Simulation summary

Calculations on P substituting for Sn in cassiterite (O2Sn) (net charge +1 e) with r2SCAN meta-GGA yield a distance from P to O (the 4 nearest O) of 1.76 Å, a stretching force constant between P and O (the 4 nearest O) of 1.3 eV/Å², a distance from P to O (the 5th to 6th nearest O) of 1.82 Å and a stretching force constant between P and O (the 5th to 6th nearest O) of -2.2 eV/Å².